Task: estimate the DFT-PBEsol result for Dy-doped wurtzite GaN with Dy on 16.7% of cation sites (zero stress, one Ga₄₀Dy₈N₄₈ special quasirandom structure (SQS)) (remark: not checked against measurements).
Answer: stiffened longitudinal acoustic velocity along c 6.52 km/s